Calculated properties

ωB97M-V/SMD//B3LYP-D4 predicts that the first transition state in the aqueous oxidation of the Si-H bond of SiH2F-H by peracetic acid (3 further explicit waters, etchant at 1 mol/L, multistep oxidation; at this point: Si-O forms and H transfer) has a Si-H Wiberg bond order (bond to the leaving group) of 0.90, an IAO net charge q(Si) of the central atom of 1.06 e, an IAO charge on the leaving H of -0.19 e and a Wiberg index for the partially formed Si-O bond of 0.26.